Calculated properties

We ran HSE on Pb4Te3S (Pm-3m, #221) (remark: doubtful: it includes the strain energy of another functional's geometry) and found that its mixing enthalpy with respect to Fm-3m PbTe and Fm-3m PbS is 63.72 meV/atom. When Pb4TeS3 (Pm-3m, #221) is calculated with DFT-LDA (remark: doubtful: the cell and its end members may not have kept one structure), the mixing enthalpy with respect to Fm-3m PbTe and Fm-3m PbS is 73.94 meV/atom. We ran GGA-PBE on Pb2TeS (P4/mmm, #123) (remark: doubtful: the cell and its end members may not have kept one structure) and found that its mixing enthalpy with respect to Fm-3m PbTe and Fm-3m PbS is 83.52 meV/atom.